| Formula | Functional | Remark | E_diss at 0 K [eV] |
|---|---|---|---|
| gas-phase dissociation SnMe(NH2)2⁻ → SnMe(NH2)⁻ + NH2 | ωB97M-V//ωB97X-D3(BJ) | not checked against measurements | 3.10 |
| gas-phase dissociation CMe2⁺ → CMe + CH3⁺ | ωB97M-V//ωB97X-D3(BJ) | not checked against measurements | 5.77 |
| gas-phase dissociation SnMe3(GeH3)⁻ → SnMe2(GeH3) + CH3⁻ | ωB97M-V//ωB97X-D3(BJ) | not checked against measurements; the ion is at best metastable | 2.73 |
| the gas-phase dissociation InHFCl⁻ → InHCl⁻ + F | ωB97M-V//ωB97X-D3(BJ) | not checked against measurements | 4.22 |